DFT results

## InGaZnO4 in the amorphous phase, Ga atom (bonded to 4 O; 3.35 Å from the defect) at an O vacancy holding two H (charge +2; as one H on metal and a hydroxyl; the missing O was bonded to 3 In and 1 Ga; nearest metals In at 2.1 Å, In at 2.2 Å, Ga at 2.3 Å, In at 2.4 Å and Ga at 3.4 Å)
r2SCAN meta-GGA results
remark: not checked against measurements; a learned potential made the glass; without the cell's charged background, about 0.2 eV higher per unit of positive charge; with the core hole its sign may differ
initial-state Ga 1s binding energy relative to the average for gallium in the defect-free film: -0.04 eV
initial-state contribution to the Ga 1s binding energy shift, referenced to the same atom with no defect present: -0.12 eV